Calculations on vacancy-mediated vanadium diffusion on the Ti sublattice in rock-salt titanium(III) nitride in Fm3̄m, no. 225 (path: the lowest for long-range travel) with RPBE (remark: a rival form or path lies close; not checked against measurements) yield a lowest principal value of the elastic dipole difference, saddle point minus orientation-averaged ground state (positive = expansive) of 5.2 eV, an intermediate principal component of the activation elastic dipole, saddle point minus orientation-averaged ground state (positive if it expands the crystal) of 6.7 eV and a largest eigenvalue of ΔP_ij = P_ij(saddle) − ⟨P_ij(ground state)⟩ averaged over orientations (positive for lattice expansion) of 23.3 eV.

With PBEsol, we obtain for C hopping between interstitial positions in alpha-aluminum(III) oxide (path: the lowest for long-range travel, charge +4) (remark: depends on the cell's size; a rival form or path lies close; not checked against measurements) a lowest principal value of the elastic dipole difference, saddle point minus orientation-averaged ground state (positive = expansive) of -6.6 eV, an intermediate principal component of the activation elastic dipole, saddle point minus orientation-averaged ground state (positive if it expands the crystal) of 5.7 eV and a largest eigenvalue of ΔP_ij = P_ij(saddle) − ⟨P_ij(ground state)⟩ averaged over orientations (positive for lattice expansion) of 20.6 eV.

With PBEsol, we obtain for vacancy-mediated Cd diffusion on the Be sublattice in alpha-beryllium monoxide (path: the lowest for long-range travel within one plane, charge -2) (remark: a rival form or path lies close; not checked against measurements) a lowest principal value of the elastic dipole difference, saddle point minus orientation-averaged ground state (positive = expansive) of -6.6 eV, an intermediate principal component of the activation elastic dipole, saddle point minus orientation-averaged ground state (positive if it expands the crystal) of 2.2 eV and a largest eigenvalue of ΔP_ij = P_ij(saddle) − ⟨P_ij(ground state)⟩ averaged over orientations (positive for lattice expansion) of 5.8 eV.

With HSE06, we obtain for Ga migration by the vacancy mechanism in cubic Sc2O3 in Ia-3 (path: the lowest for long-range travel, on Sc's site, paired with a vacancy of Sc, charge -3) (remark: a rival form or path lies close; not checked against measurements) a lowest principal value of the elastic dipole difference, saddle point minus orientation-averaged ground state (positive = expansive) of -9.7 eV, an intermediate principal component of the activation elastic dipole, saddle point minus orientation-averaged ground state (positive if it expands the crystal) of -2.3 eV and a largest eigenvalue of ΔP_ij = P_ij(saddle) − ⟨P_ij(ground state)⟩ averaged over orientations (positive for lattice expansion) of 4.5 eV.

Calculations on Sn hopping between interstitial positions in fluorite calcium difluoride (path: the lowest for long-range travel, charge +2) with r2SCAN (remark: depends on the cell's size; a rival form or path lies close; not checked against measurements) yield a lowest principal value of the elastic dipole difference, saddle point minus orientation-averaged ground state (positive = expansive) of -0.4 eV, an intermediate principal component of the activation elastic dipole, saddle point minus orientation-averaged ground state (positive if it expands the crystal) of 1.9 eV and a largest eigenvalue of ΔP_ij = P_ij(saddle) − ⟨P_ij(ground state)⟩ averaged over orientations (positive for lattice expansion) of 7.6 eV.

Calculations on Hf migration by the interstitial mechanism in cubic Y2O3 in Ia-3 (path: the lowest for long-range travel, charge +2) with HSE06 (remark: not checked against measurements) yield a lowest principal value of the elastic dipole difference, saddle point minus orientation-averaged ground state (positive = expansive) of -5.9 eV, an intermediate principal component of the activation elastic dipole, saddle point minus orientation-averaged ground state (positive if it expands the crystal) of 4.1 eV and a largest eigenvalue of ΔP_ij = P_ij(saddle) − ⟨P_ij(ground state)⟩ averaged over orientations (positive for lattice expansion) of 16.9 eV.

With PBEsol, we obtain for Mn hopping between interstitial positions in magnesium monoxide in Fm3̄m, no. 225 (path: the lowest for long-range travel, charge +2) (remark: a rival form or path lies close; the supercell may bias an open shell's anisotropy; not checked against measurements) a lowest principal value of the elastic dipole difference, saddle point minus orientation-averaged ground state (positive = expansive) of -16.6 eV, an intermediate principal component of the activation elastic dipole, saddle point minus orientation-averaged ground state (positive if it expands the crystal) of 6.9 eV and a largest eigenvalue of ΔP_ij = P_ij(saddle) − ⟨P_ij(ground state)⟩ averaged over orientations (positive for lattice expansion) of 10.7 eV.

With PBEsol, we obtain for As migration by the interstitial mechanism in HfSiO4 in I41/amd (path: the lowest for long-range travel, charge +3) (remark: a rival form or path lies close; not checked against measurements) a lowest principal value of the elastic dipole difference, saddle point minus orientation-averaged ground state (positive = expansive) of -8.3 eV, an intermediate principal component of the activation elastic dipole, saddle point minus orientation-averaged ground state (positive if it expands the crystal) of -2.7 eV and a largest eigenvalue of ΔP_ij = P_ij(saddle) − ⟨P_ij(ground state)⟩ averaged over orientations (positive for lattice expansion) of 6.1 eV.

With PBEsol, we obtain for Ge hopping between interstitial positions in cuprite red copper oxide (path: the lowest for long-range travel, charge +2) (remark: a rival form or path lies close; not checked against measurements) a lowest principal value of the elastic dipole difference, saddle point minus orientation-averaged ground state (positive = expansive) of -6.9 eV, an intermediate principal component of the activation elastic dipole, saddle point minus orientation-averaged ground state (positive if it expands the crystal) of -6.9 eV and a largest eigenvalue of ΔP_ij = P_ij(saddle) − ⟨P_ij(ground state)⟩ averaged over orientations (positive for lattice expansion) of -2.1 eV.